gallium zinc oxide (amorphous, 1 Ga per 1 Zn), Zn atom (bonded to 4 O; 3.91 Å from the defect) at an O vacancy holding one H (charge +1; as H on metal; the missing O was bonded to 2 Ga and 1 Zn; nearest metals Ga at 1.8 Å, Zn at 2.0 Å, Ga at 2.8 Å, Ga at 3.5 Å and Ga at 3.6 Å)
functional: HSE06 on r2SCAN geometries
remark: such values missed their lab check; a learned potential made the glass; the sign means little, as η is near 1
⁶⁷Zn quadrupolar coupling constant C_Q: -16.8 MHz

a-GeSe, reaction Ge-Ge + NH3 → Ge-NH2 + H-Ge of one molecule with one Ge-Ge bond, at one 2.6 Å bond picked as typical, with the attacked Ge bonded to 3 Se and 1 Ge, and the leaving Ge to 2 Se and 1 Ge at angles of 94° and 103° to the bond
functional: r2SCAN+rVV10
remark: this method missed its lab check on reaction energies; a learned potential made the glass; the attacked bond doesn't fully break
reaction energy relative to the gas-phase molecule and the pristine glass (negative = exothermic): 1.56 eV

gaseous InEtCl2, name: dichloro(ethyl)indium
functional: binary-encounter-Bethe (BEB) theory on G0W0 levels//ωB97X-D3(BJ)
remark: this method missed its lab check
maximum total electron-impact ionization cross section: 16.9 Å²

GaN, layered hexagonal, buckling suppressed by constraint, cation-site dopants Zn (8.33%) and Hf (8.33%), clamped to the wurtzite phase's (0001) plane at +2% biaxial strain, one quasi-random Ga40Zn4Hf4N48 cell
functional: r2SCAN+rVV10
remark: not checked against measurements
lattice parameter a: 3.284 Å
lattice constant c: 4.839 Å

RuAl(110) slab, Al/Ru-terminated, with adsorbed atomic F
functional: rev-vdW-DF2
zero-point energy change on adsorption (ΔZPE): 0.04 eV
net Bader charge of the adsorbate: -0.92 e
Δφ on adsorption at 1.01 nm² per adsorbate: 0.07 eV
highest harmonic vibrational frequency of the adsorbate: 335 cm⁻¹

indium gallium oxide (amorphous, 3 In per 1 Ga), Ga atom (bonded to 4 O; 3.99 Å from the defect) at an O vacancy (charge 0; the missing O was bonded to 2 In and 2 Ga; nearest metals Ga at 1.7 Å, In at 2.3 Å, Ga at 2.4 Å, In at 2.5 Å and Ga at 3.5 Å)
functional: LAK on r2SCAN geometries
remark: such values missed their lab check; a learned potential made the glass; the structure isn't a minimum in HSE06; it may ionize in a larger cell
gallium-71 quadrupolar coupling C_Q: -10.4 MHz

palladium grain-boundary diffusion along the CSL Σ5 (210)[001] symmetric tilt boundary in face-centred cubic iridium
functional: DFT (PBEsol)
remark: the same calculation in r2SCAN missed its lab check
energy barrier for migration along [001] of the pair formed by Pd on an Ir site and an Ir vacancy: 1.89 eV
energy barrier for migration along [1-20] of the pair formed by Pd on an Ir site and an Ir vacancy: 1.91 eV
Pd interstitial/interstitialcy migration energy, [001] direction: 1.69 eV
Pd interstitial/interstitialcy migration energy, [1-20] direction: 2.18 eV

zinc-blende GaP in F-43m, As on Ga's site, net spin 0 μB at charge +2 and 1 μB at charge +1
functional: HSE06 hybrid DFT
remark: the same atoms are lower as another defect; from an extrapolated curve; such barriers missed their lab check, and real ones can be far lower
electron capture barrier E_b (classical, CCD, initial charge state q = +2): 1.93 eV

amorphous InGaZnO_x (In/Ga/Zn molar ratio 1/4/1), O atom (bonded to 1 In and 2 Ga; 3.35 Å from the defect) at interstitial H (charge +1; as a hydroxyl; nearest metals Ga at 2.3 Å, In at 2.8 Å, Ga at 3.0 Å, Zn at 3.1 Å and Ga at 3.2 Å)
functional: HSE06 on r2SCAN geometries
remark: such values missed their lab check; a learned potential made the glass; includes a lasting rearrangement of the glass
¹⁷O C_Q: 5.47 MHz

bare monoclinic ZrO2(-111), reaction Zr(CH3COO)4* + 4 H* (on O) → Zr vacancy holding 4 H + Zr(CH3COO)4(g) at a top Zr atom (originally bonded to 6 O), 1.33 nm² cell
functional: r2SCAN+rVV10
remark: not checked against measurements; a state may be metastable
energy to desorb the etch product: 5.26 eV

WSSe/WSSe bilayer whose lower layer has its S side up and upper layer its S side down (Se-W-S then S-W-Se from the bottom), sliding from AbA BcB to AbA CaC, under a vertical pressure of 1 GPa, sites lettered from the bottom, anions in capitals
functional: r2SCAN+rVV10
remark: not checked against measurements
max. interlayer shear stress: 627 MPa
2D elastic tensor component C11 of one layer: 145.4 N/m
2D elastic tensor component C12 of one layer: 30.0 N/m

MoSi2(110) surface step CH2CHCHC(a) → CHCHCHC(a) + H(a) (tetragonal phase, Mo/Si-terminated)
functional: rev-vdW-DF2
C-H bond length in the transition state (breaking bond): 1.70 Å
magnitude of the TS imaginary frequency with the slab atoms held fixed: 897 cm⁻¹
q_Bader(ads) at the TS: -2.63 e
E_ZPE(TS) − E_ZPE(IS): -0.16 eV